1. LuScIn (space group P4/nmm): r2SCAN near-Fermi-level density of states (DOS, window half-width ≈ 0.2 eV) 0.881 states/eV per atom, free-carrier plasma energy averaged over all directions 2.626 eV, intraband plasma energy for polarisation parallel to the basal plane 2.880 eV, Drude plasma energy ħω_p along the c axis 2.024 eV, direction-averaged ρλ 20.92 10⁻¹⁶ Ω m², product of resistivity and electron mean free path in the ab plane 18.11 10⁻¹⁶ Ω m²